First-principles data

compound, case, method, remark, electronic dielectric constant along a, high-frequency dielectric constant along b, electronic (ion-clamped) permittivity along c
rutile TiO2 with 2 Al for Ti and 1 O vacancy in 8 formula units, "lowest arrangement found, (100) film clamped to the lattice of RuO2, space group P1, the ideal rutile cell's axes", PBEsol, the same calculation in PBEsol on the r2SCAN+rVV10 structure missed its lab check; functionals give different space groups, 5.64, 5.63, 6.28
a (110) superlattice of rock-salt MgO and BeO, "5 and 1 cation planes in turn, stress-free, space group Pm, pseudocubic axes a ≤ b", PBEsol on r2SCAN+rVV10 geometries, this method missed its lab check, 3.15, 3.15, 3.16
anatase-type TiO2 doped with 1 Ti-site Y and 1 O-site Cl per 16 formula units, "stress-free Pm cell, most stable ordering found, in the frame of the ideal anatase cell with a ≤ b", PBEsol on r2SCAN+rVV10 geometries, this method missed its lab check, 6.46, 6.42, 6.05
bismuth- and tantalum-doped TiO2 anatase (1 Bi and 1 Ta in place of titanium in 8 formula units), "lowest-energy configuration found, zero stress, space group P1, axes of the ideal anatase cell with a ≤ b", PBEsol on r2SCAN+rVV10 geometries, this method missed its lab check, 6.48, 6.37, 5.99